DFT results

[r2SCAN] L21 NbRu₂Al, Mo(Al), 1-in-8 replacement: lattice parameter along the a axis = 6.165 Å, average distance from the impurity site to the 8 nearest atoms = 2.691 Å, relative change in volume per atom = 0.420 %
[r2SCAN+D3(BJ)] In8Te3Se4S (space group Pm), neutral S-on-Te antisite (site 1 of 3), 32-atom cell, from the pure elements: energy of formation = -0.6 eV
[r2SCAN] CdPtRh₂O₆ (space group Cmmm), N(O) (2-fold site), 1-in-24 replacement: lattice parameter along the a axis = 7.158 Å, b-axis length = 10.30 Å, c-axis length = 3.099 Å, average distance from the impurity site to the 2 nearest atoms = 1.812 Å, relative change in volume per atom = 0.043 %
[PET-OMat-S (machine-learned potential)] PbCdSe2 (space group P63mc), (10-10) surface, 7.3 Å film: surface energy = 0.1 J/m2